Simulation summary

an O vacancy in amorphous In-Sn oxide (In:Sn = 1:1), Fermi level at the conduction band minimum, against ½O2 by HSE06 hybrid DFT (remark: a learned potential made the glass; not checked against measurements) => standard deviation of the defect formation energy across sites (q = +2) 0.70 eV